Computed values

Hf$_{2}$Pt$_{3}$Zn intermetallic (space group P4mm, No. 99); r2SCAN meta-GGA; CIE L* 72; color coordinate a* -3; CIE 1976 b* coordinate -1; CIELAB chroma C* 3
Nb$_{6}$RuZn intermetallic (space group I4/mmm, No. 139); r2SCAN meta-GGA; partial DOS of Nb 4d states at E$_{F}$ per eV and Nb atom 0.76; partial DOS of Ru 4d states at E$_{F}$ per eV and Ru atom 0.40; partial DOS of Zn 3d states at E$_{F}$ per eV and Zn atom 0.027